free-standing Hf0.5Zr0.5O2 slab (parent phase: monoclinic P21/c, orientation: (010), cation layers: 5), alternately stacked hafnium and zirconium planes, uncoated | r2SCAN+rVV10 (remark: not checked against measurements; it may have no barrier to the lower form; only metastable; the k-mesh can miss a band edge) | E_vac − E_CBM(bulk) at the surface with the higher vacuum level: 3.89 eV | bulk-referenced electron affinity (lower-vacuum-level side): 3.71 eV
silicon-rich hydrogenated amorphous silicon nitride (SiN:H) with 13% H (modelled as Si52N56H16), reaction Si-H + H2O → Si-OH + H2 of one molecule with one Si-H bond, at one 1.49 Å bond picked as typical, with the attacked Si bonded to 1 H, 1 N and 2 Si, and the leaving H to 1 Si | PBE0-D3(BJ) on r2SCAN+rVV10 geometries (remark: barely checked against measurements; the glass is a bond-switching model; probably about 0.2 eV too low, to judge by coupled cluster on molecules) | transition state energy E_TS (referenced to the free gas and pristine glass): 1.53 eV | ΔE‡ relative to the molecule's lowest minimum beside the bond: 2.23 eV
tBuNH2 adsorbed on bare CoSi2(111), ending in a Si-Co-Si trilayer, molecular adsorbate, areal density 0.91 nm⁻² | r2SCAN+rVV10 | Bader charge on the adsorbate (net, positive for electron loss): -0.01 e | work function shift upon adsorption: -1.39 eV
amorphous MoO3 with 4.1 OH/nm² (model of the native oxide on Mo), reaction O-H* + HfCl4 → O-HfCl3* + HCl at a full inhibitor layer of aniline (bound by aniline + OH* → C6H6N* + H2O; 2.7 per nm²), less one molecule per cell,, 1.46 nm² supercell, gas pressure 10 Pa | transition-state theory on r2SCAN+rVV10 (remark: not checked against measurements; from a constrained structure, not a true saddle; one patch of a glass that a learned potential made; with estimated vibrations) | Arrhenius activation energy at 250 °C, relative to the adsorbed state: 0.54 eV | log10(ν / s⁻¹) of the reaction out of the adsorbed state at 250 °C: 13.1 | base-10 logarithm of the unimolecular rate constant from the adsorbed state in s⁻¹ at 250 °C: 7.9 | decadic logarithm of the reaction probability per incident molecule at 250 °C: 0.0